DFT results

Y11MoF36 (P1)
functional: r2SCAN
remark: the magnetic order is undecided
net magnetic moment: 0.06 μB/atom

Sr3TeO6 (P21/c)
functional: r²SCAN+rVV10
net magnetic moment: 0.00 μB/atom

Hf5SrRa4O15 (R-3m)
functional: r2SCAN
bulk modulus: 169 GPa

AgCd2GaTe2S2 (Cm)
functional: r²SCAN+rVV10
volume: 28.9 Å³/atom

Mo2VNbB4 (Amm2)
functional: r2SCAN
volume: 10.3 Å³/atom

PdBaAs2 (Cmcm)
functional: r2SCAN
net magnetic moment: 0.00 μB/atom

Zn7Fe (Fm-3m)
functional: r2SCAN
density: 7.86 g/cm³
energy above competing phases: 27 meV/atom
cohesive energy: 1.86 eV/atom
states at Fermi level: 0.28 per eV per atom
observed: Zn7Fe (δ1, P63/mmc): density 7.25 g/cm³

jeppeite (K2Ti6O13) (C2/m)
functional: r2SCAN
depth of the self-trapped hole's level: 1.56 eV
hole self-trapping energy: 0.552 eV